{"formula": "AlH2(CH2CHCH2)/IrAl(110) with mixed Al/Ir termination", "xc": "rev-vdW-DF2", "remark": "a bond is so stretched that an adsorbate may be little more than its pieces", "shortest Al-Ir distance (adsorbate Al, surface Ir) [Å]": 2.45, "d_min(Al_ads-Al_surf) [Å]": 2.81, "shortest H-Ir distance (adsorbate H, surface Ir) [Å]": 1.64, "length of the Al–C bond in the adsorbed state [Å]": 1.97, "length of the longest C-C bond within the adsorbed species [Å]": 1.49}